## interstitial O atom in the vicinity of the a-HfO2/a-InGaZnO4 interface, in a-HfO2, 3.8 Å from interface 1, bonded to 3 Hf when q = +2 and to 1 Ga + 2 Hf + 1 In when q = -2
HSE results
remark: one site in one model; a metastable level; the defect moves or rebonds away from this site; not converged with the cell's size; this method missed its lab check
thermodynamic transition level ε(+2/+1) relative to the valence band maximum of amorphous InGaZnO4: 2.07 eV
(+2/+1) charge transition level below the CBM of amorphous InGaZnO4: 0.56 eV
thermodynamic transition level ε(+2/+1) relative to the valence band maximum of amorphous HfO2: 1.75 eV
(+2/+1) charge transition level below the CBM of amorphous HfO2: 3.80 eV

## low quartz (SiO2), Al(Si)-Al(Si) pair, minimum-energy configuration at every charge state
HSEsol results
remark: not checked against measurements
(−1/0) CTL above the VBM: 1.31 eV
rate of change with pressure of ET − EV for the (0/-1) level: -33 meV/GPa
pressure coefficient of the depth of the (0/-1) charge transition level below the conduction band edge: 137 meV/GPa

## H2(a) → 2 H(a) over Ru(0001) predosed with F to 11.8 atoms/nm², slab cell with a surface area of 1.02 nm²
optB88-vdW//rev-vdW-DF2 results
remark: not checked against measurements
ΔEr (each adsorbed species calculated separately): 0.12 eV

## aqueous WO2(OH)-OWO2OH + HF reaction (W–O cleavage, WO3 cluster model), 1 further explicit water, 1 mol/L etchant, metal-first pathway (the new group binds the metal first)
r2SCAN-D4/SMD//B3LYP-D4 results
remark: this method missed its lab check; the change with temperature is unreliable; the vibrations don't confirm a saddle; the metal has fewer neighbors than in many solids, so may react far more easily than its film; the metal may hold too few waters; ωB97M-V's barriers on metals are below measured ones; forms with a further bridge, which can be much lower, were left out
log10 of the reaction rate per bond in 1/s from the Eyring equation at 80 °C with 1 M etchant: 5.5

## Mg diffusion along the coincidence interface of Cu(111) with Ti-terminated TiN(111), matched at 4:3 surface cells, rotated by 30°, TiN strained by -2.4% and -2.4%
GGA-PBEsol results
remark: the same calculation in r2SCAN missed its lab check; an idealized interface
diffusion barrier of the Mg_CuV_Cu pair along [-101]: 0.75 eV
diffusion barrier of the Mg_CuV_Cu pair along [1-21]: 0.75 eV

## V_N–2H complex near the interface of Si3N4 on the polar GaN faces, 6.0 Å deep in GaN, interface 2, N-face (000-1) GaN/Si3N4
HSE results
remark: one site in one model; a metastable level; its depth differs with its charge; this method missed its lab check
thermodynamic charge-state transition energy (+3/+2) from the valence band top of GaN: 2.33 eV
thermodynamic charge-state transition energy (+2/+1) from the valence band top of GaN: 1.30 eV

## amorphous InGaZnO4 of low density (5.53 g/cm³), O atom (bonded to 1 Ga and 3 Zn; 3.34 Å from the defect) at an O vacancy with one H 3.2 Å away (charge -1; as H on metal; the missing O was bonded to 3 In and 1 Ga; the metals nearest to the vacant site are Zn at 1.4 Å, In at 1.8 Å, In at 2.3 Å, Ga at 3.0 Å and Ga at 3.5 Å)
HSE06 on r2SCAN geometries results
remark: such values missed their lab check; a learned potential made the glass; metals trap two of the electrons, and in HSE06 such forms are almost never as stable as charge +1; includes a lasting rearrangement of the glass
¹⁷O quadrupolar coupling constant C_Q: 2.94 MHz

## 4H-SiC [P63mc], Cl(C) defect, 4H phase, C h-site, charge state 0, spin moment 1 μB per defect, defect density 1e20 cm^-3
PBEsol (partly with r2SCAN force constants) + T-matrix and Boltzmann transport results
remark: the same calculation in r2SCAN missed its lab check; leaves out scattering by the defect's spin or reorientation; from a small supercell, whose images affect the defect strongly
average phonon-defect scattering rate at 2 THz due to force-constant changes only: 0.24 ns⁻¹
average phonon-defect scattering rate at 3 THz due to force-constant changes only: 1.6 ns⁻¹
average phonon-defect scattering rate at 4 THz due to force-constant changes only: 7.7 ns⁻¹
average phonon-defect scattering rate at 6 THz due to force-constant changes only: 130 ns⁻¹
average phonon-defect scattering rate at 8 THz due to force-constant changes only: 140 ns⁻¹
average phonon-defect scattering rate at 12 THz due to force-constant changes only: 120 ns⁻¹

## amorphous In2O3, O atom (bonded to 4 In; 2.96 Å from the defect) at an O vacancy (charge +2; the missing O was bonded to 3 In; nearest metals In at 2.0 Å, In at 2.1 Å, In at 2.2 Å, In at 3.4 Å and In at 3.6 Å)
r²SCAN results
remark: not checked against measurements; a learned potential made the glass; without the cell's charged background, about 0.2 eV higher per unit of positive charge; with the core hole its sign may differ
initial-state oxygen 1s core-electron binding energy minus its mean value in the film without defects: -0.03 eV
initial-state contribution to the O 1s binding energy shift, referenced to the same atom with no defect present: 0.14 eV

## diamond cubic Si, C(Si)-Te(Si) pair, charge +1, spin 1/2, about C3v symmetry, nucleus: Si with 4 Si at 2.35 to 2.36 Å, 3.35 Å from the atom with the most spin, mean of 3 alike
r2SCAN on HSE06 geometries results
remark: sensitive to the k-mesh; the isotropic part lacks core polarization
²⁹Si Fermi contact term: -29.6 MHz
axial spin-dipolar term b of the ²⁹Si A-tensor (A∥ = a_iso + 2b): -4.06 MHz

## θ-Al2O3, V(Al)-H(i) pair, charge 0, spin 1, on the Al site with 4 O at a mean 1.77 Å, about C1 symmetry, nucleus: O with 4 Al at 1.80 to 2.03 Å, 2.64 Å from the atom with the most spin
DD-PBE0 on HSE06 geometries results
isotropic ¹⁷O hyperfine constant A_iso: -3.62 MHz
¹⁷O anisotropic HFCC A_aniso (A∥ = A_iso + 2A_aniso): -2.51 MHz
eQV_zz/h at the ¹⁷O nucleus: -0.99 MHz
net spin within the atom's Voronoi cell: 0.025 electrons

## intermetallic Cu3Sn [Pmmn], Strukturbericht D0_a, b < c < a setting, stretched along [001] under uniaxial stress
r²SCAN results
transverse strain perpendicular to the loading direction and to [100] at 15% tensile strain: -4.9 %
transverse strain perpendicular to the loading direction and to [100] at 16.2% tensile strain: -5.1 %
transverse strain perpendicular to the loading direction and to [100] at 17.5% tensile strain: -5.3 %

## gas-phase oxygen transfer Ir(EtCp)(CO) + N2O → IrO(EtCp)(CO) + N2
r2SCAN-D4//ωB97X-D3(BJ) results
remark: the same calculation in ωB97M-V missed its lab check on transition metals' reaction enthalpies; strong spin-orbit coupling is left out
enthalpy change of the reaction at 298 K: -219.3 kJ/mol

## hydroxylated monoclinic ZrO2(-111), with 4.5 bridging OH per nm², O atom (bonded to C; one of 2 alike) of intact adsorbed tricarbonyl(1,3-cyclohexadiene)ruthenium, coverage 0.75 per nm²
r2SCAN ΔSCF on r2SCAN+rVV10 geometries results
remark: not checked against measurements
core-level O 1s binding-energy shift (relative to O bonded to C in gaseous Ru(chd)(CO)3): -0.35 eV
initial-state part of the O 1s shift (relative to O bonded to C in gaseous Ru(chd)(CO)3): 0.50 eV
final-state (screening) part of the O 1s shift (relative to O bonded to C in gaseous Ru(chd)(CO)3): -0.85 eV

## Ge(111), with one Br on each top Ge atom, etch step (*Ge)2GeBr2 + HCl(g) → (*Ge)GeBr2Cl + *GeH (HCl breaking the Ge-Ge back bond; once the site has reacted with 1 Br2), 1.25 nm² cell
r2SCAN+rVV10 results
remark: not checked against measurements; an adsorbed atom starts beneath the surface; includes the strain of a crowded layer; other bonds change too; the path was followed in a higher electronic state
ΔE from the separated reactants to the product: -1.70 eV

## AlN [P63mc], Y on Al's site at the perfect basal screw dislocation, Burgers vector 1/3⟨11-20⟩, line along ⟨11-20⟩, core structure: shuffle set, in the middle of a six-membered ring, one defect per 12.4 Å of line
HSE06 on r2SCAN geometries results
remark: the same calculation in r2SCAN missed its lab check in Si
defect–dislocation binding energy for q = 0, positive for attraction: 2.05 eV

## Hf at the Σ19 (116)[1-10] symmetric tilt grain boundary in bcc Mo, substituting for Mo 3.1 Å from the boundary plane, one solute atom per 0.61 nm²
r²SCAN results
remark: this method missed its lab check
dopant or impurity segregation energy, bulk Mo substitutional site as zero (negative if trapped): -0.18 eV

## amorphous oxide with a metal composition of In:Ga:Zn = 2:3:1, O atom (bonded to 2 Ga and 2 Zn; 3.91 Å from the defect) at an O vacancy holding one H (charge -1; as H on metal; the missing O was bonded to 2 In and 2 Ga; nearest metals Ga at 1.8 Å, In at 2.4 Å, Ga at 2.5 Å, In at 3.1 Å and In at 3.3 Å)
r²SCAN results
remark: not checked against measurements; a learned potential made the glass; it may ionize in a larger cell; metals trap two of the electrons, and in HSE06 such forms are almost never as stable as charge +1; without the cell's charged background, about 0.2 eV higher per unit of positive charge; with the core hole its sign may differ
initial-state oxygen 1s core-electron binding energy minus its mean value in the film without defects: 0.69 eV
initial-state contribution to the O 1s binding energy shift, referenced to the same atom with no defect present: 0.05 eV

## reaction Rh(EtCp)(cod)* → Rh(cyclo[CCH2CH2CHCHCH2CH2CH])(EtCp)* + H* on Rh(211) precovered with 7.3 CO per nm², 1.78 nm² cell, cod: 1,5-cyclooctadiene
harmonic transition-state theory on r2SCAN+rVV10//rev-vdW-DF2 results
remark: the same calculation in rev-vdW-DF2 missed its lab check on clean surfaces' barriers; the slab's lower magnetic state isn't used; may be too fast, as any rise to the separated fragments isn't counted
log₁₀ of the forward rate constant kf (s⁻¹) at 200 °C: 9.6
log₁₀ of the forward rate constant kf (s⁻¹) at 300 °C: 10.3
log₁₀ of the forward rate constant kf (s⁻¹) at 400 °C: 10.8
log10 of the probability of reaction per impinging gas molecule at 300 °C, provided the layer does not block it: 0.0

## O vacancy with 2 N in place of 2 O beside it near the interface of amorphous Al2O3 on β-Ga2O3(-201), 1.1 Å into β-Ga2O3 from interface 1
HSE results
remark: one site in one model; involves a charge at which two N have bonded as N2 or its anion; the defect moves or rebonds away from this site; includes a wider rearrangement of the stack; a broken-symmetry spin state; this method missed its lab check
(+6/+2) CTL referenced to the VBM of β-Ga2O3: 1.81 eV
(+4/+2) CTL referenced to the VBM of β-Ga2O3: 1.83 eV

## short-circuited CoSi2/o-Hf0.5Zr0.5O2/CoSi2 heterostructure (polar Pca2_1 phase, Si-terminated electrodes, all layers (001)-oriented), 8 cation planes thick, ordered alloy, fluorite-type CoSi2 strained to fit the film, abrupt single-domain model, polarization counted from cubic fluorite, with 1/2 H added for each outermost cation at its top interface, polarized toward the top interface
TASK on r2SCAN+rVV10 geometries results
remark: not checked against measurements; the electrode is strained by up to 5.1%
Φn(top interface) − Φn(stoichiometric top interface): -0.63 eV

## monoclinic HfO2, Ca(Hf)-Ti(Hf) pair, defect charge of -2
r²SCAN results
remark: such values missed their lab check, which had only other elements
initial-state Hf 4f core-level shift ΔEB with respect to the perfect crystal for the atom at 3.1 Å from the defect centre: -0.36 eV
initial-state Hf 4f core-level shift ΔEB with respect to the perfect crystal for the atom at 4.2 Å from the defect centre: -0.54 eV

## a free-standing (100) film of 6 cation layers cut from polar orthorhombic (Pca21) Hf0.5Zr0.5O2, polar axis c, Hf and Zr in alternate planes, 1×2 cell, bare, doped with 2 Sm for Hf and 1 O vacancy per 51 Å² cell, dopants in the middle layers
r2SCAN on r2SCAN+rVV10 geometries results
remark: not checked against measurements; the doped film is only metastable; includes a rearrangement of a face
E_sol(Sm), bixbyite Sm2O3 consumed, monoclinic HfO2 released: 0.748 eV per Sm

## adsorbate-free Ta (110) facet, Cl atom (bonded to 3 Ta of the surface; one of 2 alike) of the adsorbed product of the step SiH2Cl* → SiH2* + Cl* (earlier: SiH2Cl2 dissociates at its bond to Cl), areal coverage of 0.81 per square nanometer
r2SCAN ΔSCF on r2SCAN+rVV10 geometries results
remark: not checked against measurements; the product may have lower forms
Cl 2p3/2 BE shift (after adding the work function of the surface without adsorbates, reference: Cl attached to Si in SiH2Cl2 vapor): -1.85 eV
Cl 2p3/2 BE shift, initial-state part (adsorbate-free surface WF added, reference: Cl bonded to Si in gas-phase SiH2Cl2): 1.47 eV
Cl 2p3/2 BE shift due to final-state effects, referenced to Cl bound to Si in SiH2Cl2 vapor (WF of the adsorbate-free surface added to the BE): -3.32 eV

## the aqueous cleavage of the Si-N bond of Si(NH2)2-NH in the ring Si(NH2)2NH(SiH2NH) (a cluster model of silicon nitride) by HF with H3O⁺, 3 further explicit waters, etchant at 1 mol/L, its parts already together, associative path
PBE0-D3(BJ)/SMD//B3LYP-D4 results
remark: this method missed its lab check; ωB97M-V's Si-N barriers are far below those from measured etch rates
Δ‡G at 25 °C (greatest increase from the reactants or any preceding local minimum, counting those off the path): 16.4 kJ/mol

## A-La2O3, La-site vanadium, spin-polarized, total moment 3 μB at charge state -1 and 4 μB at charge state -2, not the lowest-energy structure but a metastable one at charge state -1
DD-r2SCAN results
remark: it has rearranged away from the named sites; the host also self-traps holes; such values missed their lab check
vertical transition energy for radiative hole capture, initial charge state -2: 3.99 eV

## isolated Al adatom at a close-packed step edge of Ni(100)
r2SCAN+rVV10 results
remark: this method missed its lab check on metal adatoms
atomic adsorption energy at the ascending step edge, relative to the free atom (negative if bound): -5.109 eV

## cubic BN, Cr(B) defect, N↑ − N↓ equivalent to 3 μB at q = 0 and 4 μB at q = -1
HSE results
(−1/0) CTL above the VBM: 4.29 eV
(−1/0) CTL below the CBM: 1.50 eV

## adsorbed HBr on bare Au(111), not dissociated, surface concentration 0.86E14 cm-2
r2SCAN+rVV10 results
remark: the real surface's reconstruction is left out
sum of the net atomic Bader charges over the adsorbate: -0.02 e
change in work function on adsorption (ΔΦ): 0.09 eV

## vacancy on an O site with F incorporated, near the interface of Al2O3 on InAs(001) with In termination, 0.4 Å into the amorphous Al2O3 from interface 1, the upper cation-terminated (001) face of InAs against Al2O3
HSE results
remark: one site in one model
total spin magnetic moment (q = +1): 0.00 μB
shortest interatomic distance from the F atom to a bonded neighbour, Al, charge state +1: 1.780 Å
IAO charge of the F atom, charge state +1: -0.54 e

## V_Si near the interface of HfO2-capped SiO2 on Si(001), interface 1, upper Si (001) face/SiO2, 1.7 Å on the Si side, 4 Si coordination at the site, EF = EV of Si, vs. Si
HISS results
remark: one site in one model; includes a wider rearrangement of the stack; not converged with the cell's size; not checked against measurements
formation energy of the defect with charge q = -2: 6.32 eV

## Ga_Si near the Si3N4/Al0.25Ga0.75N heterointerface on the polar faces, 4.0 Å into the a-Si3N4 layer from interface 1 with the (0001) metal face of Al0.25Ga0.75N, bonded to 4 N
HISS results
remark: one site in one model; its rebonding leaves an atom further out short of a bond; involves a charge at which the stack's own anions bond to each other; the same calculation in HSE06 missed its lab check
effective U for charge state 0: -0.26 eV